Computed values

| compound | space group | method | mean atomic volume [Å³ per atom] |
|---|---|---|---|
| Ba2TiSnO6 | P4/mmm | PBE | 14 |
| AgIn$_{2}$LiSe$_{4}$ | No. 82 | PET-OMAD-S (machine-learned potential) | 27 |
| BaO$_{6}$SrTi$_{2}$ | No. 225 | PET-OMat-S (machine-learned potential) | 13 |
| Mn6O | P-31m | PBE | 10 |